WNi<sub>2</sub>Ir<sub>2</sub> in No. 12
functional: r²SCAN
total DOS at the Fermi energy calculated with SOC: 1.18 per eV per atom
cohesive energy with SOC: 6.04 eV/atom

Zr<sub>2</sub>VRu<sub>5</sub>B<sub>2</sub> in No. 127, 99Ru Mössbauer spectroscopy
functional: r²SCAN
mean IS (vs. metallic Ru): -0.10 mm/s

La<sub>2</sub>MgPd<sub>3</sub>P<sub>4</sub> in No. 115
functional: r²SCAN
σ<sub>abs</sub>/V for a small spherical nanoparticle in water at λ = 400–700 nm: 14 μm²/μm³
σ<sub>abs</sub>/V for a small spherical nanoparticle in water at λ = 700–1350 nm: 7.9 μm²/μm³

Ba<sub>6</sub>RhCuAu<sub>2</sub> in No. 146
functional: r²SCAN
total DOS at the Fermi energy calculated with SOC: 0.53 per eV per atom

Sr<sub>3</sub>TaO<sub>6</sub> in No. 12
functional: r²SCAN
occupation n_5d per Ta atom: 2.3
mean energy of the filled tantalum 5d states measured from the Fermi level: -3.11 eV
occupation n_2p per O atom: 5.1
mean energy of the filled oxygen 2p states measured from the Fermi level: -1.63 eV

Ti<sub>2</sub>V<sub>3</sub>C<sub>4</sub> in No. 12
functional: r²SCAN
stiffness matrix element C<sub>44</sub>: 155 GPa
stiffness matrix element C<sub>55</sub>: 149 GPa
stiffness matrix element C<sub>66</sub>: 170 GPa
stiffness matrix element C<sub>15</sub>: 6.3 GPa
stiffness matrix element C<sub>25</sub>: -9.7 GPa
stiffness matrix element C<sub>35</sub>: 46.3 GPa

Cs2Hg3Ti2S8 in P-1
functional: r²SCAN+rVV10
average atomic basin volume of cesium from Bader analysis: 38.0 Å³
average atomic basin volume of mercury from Bader analysis: 24.4 Å³
average atomic basin volume of titanium from Bader analysis: 9.9 Å³
average atomic basin volume of sulfur from Bader analysis: 30.7 Å³

NaFe<sub>2</sub>(HPO<sub>4</sub>)(PO<sub>4</sub>) in No. 2
functional: r²SCAN+U
stiffness matrix element C<sub>44</sub>: 17.4 GPa
stiffness matrix element C<sub>55</sub>: 12.9 GPa
stiffness matrix element C<sub>66</sub>: 12.2 GPa
stiffness matrix element C<sub>14</sub>: 6.6 GPa
stiffness matrix element C<sub>15</sub>: -5.8 GPa
stiffness matrix element C<sub>16</sub>: -1.7 GPa